hybrid DFT (HSE06) predicts that NaLiZnTe2 (P3m1) has a volume per atom of 26.5 A^3/atom.

hybrid DFT (HSE06) gives thortveitite-type calcium pyroarsenate (C2/m, monoclinic) a volume per atom of 14.5 A^3/atom.